r2SCAN meta-GGA run on Pd5SnP (P4/mmm, #123) finished: atomic volume = 15.6 A^3/atom
r2SCAN meta-GGA run on TlLaSe2 (P63/mmc, #194) finished: r2SCAN electronic dielectric constant = 7.08
r2SCAN meta-GGA run on Mg3N2 (P-4m2) finished: theoretical smallest direct band-gap energy Eg,dir = 2.18 eV; vs experiment: Mg3N2 (anti-bixbyite, Ia-3): band gap 2.8 eV
DFT (PBE) run on K4I3Cl (Pm-3m) finished: atomic volume = 43.4 A^3/atom
r2SCAN meta-GGA run on Rb2LiUH6 (Fm-3m, #225) finished: atomic volume = 17.4 A^3/atom
r2SCAN meta-GGA run on Cs2LiAlF6 (Fm-3m, #225) finished: enthalpy of formation = -3.38 eV/atom
HSE06 hybrid DFT run on LiCrGeO4 (P-4m2, #115) finished: largest atomic magnetic moment = 2.40 μ_B, magnetization = 0.00 T, energy change from FM to the most stable non-FM ordering = -38 meV per magnetic atom
r²SCAN+U run on KTlCoWO6 (Imm2, #44) finished: enthalpy of formation = -1.58 eV/atom
r2SCAN meta-GGA run on K6BeSi8 (Pa-3, #205) finished: crystallographic density Dx = 1.61 g/cm3, energy above the convex hull of competing phases = 58 meV atom⁻¹, atomization energy per atom = 3.14 eV/atom
r²SCAN+rVV10 run on BaMnO2 (P4/mmm) finished: enthalpy of formation = -2.42 eV/atom
r²SCAN+rVV10 run on Cs2AgSb (Cmcm) finished: crystallographic density Dx = 5.04 g/cm3, energy above the convex hull of competing phases = -19 meV atom⁻¹, atomization energy per atom = 2.38 eV/atom
an optimally tuned hybrid (PBE-based) run on zircon-type NbBO4 finished: tuned short-range exact-exchange admixture = 24.3 %, Wannier spread Ω of the orbital used for tuning = 1.04 Å²